DFT results

With PBE+D3(BJ), we obtain for orthorhombic Br1 Ga1 S1 (space group Pmmn) a lowest optical phonon frequency at Γ (imaginary shown as negative) of 13.33 cm-1, a one-third of the trace of the high-frequency dielectric tensor of 6.374 and a mean long-wavelength refractive index of 2.525.